Q: What does r2SCAN give for Ag1 O2 Rh1 (P6$_3$/mmc) (at the lattice parameters of AuRhO$_2$)?
A: The mean nearest-neighbour distance is 2.052 Å and the ⟨d⟩ from the Ag site to its 2 NNs is 2.076 Å.

Q: What does LDA give for Au2 Ni3 Sn2 (R$\bar{3}$m)?
A: The formation energy per atom is -0.09 eV/atom.

Q: What does HSE06 give for Ba2 Ge3 Si1 (P$\bar{6}$m2)?
A: The theoretical E$_g$ is 0.00 eV.

Task: estimate the HISS result for Mg2 Pt1 Si1 (P6$_3$/mmc).
Answer: mean density of states in a window of roughly ±0.2 eV centred on E$_F$ 0.160 states/eV per atom

Q: What does r2SCAN give for Mg3Sc4Hf (P4/mmm)?
A: The bulk resistivity at room temperature is 46.8 micro-ohm cm.

Q: What does r2SCAN give for Al1 N2 Sc1 (Amm2)?
A: The formation energy per atom is -1.67 eV/atom.

Task: estimate the HSE06 result for As5 In6 P1 (P$\bar{4}$m2).
Answer: theoretical smallest direct gap 0.532 eV

Task: estimate the PBEsol result for GaAl4P4N (P1).
Answer: bulk modulus K 101 GPa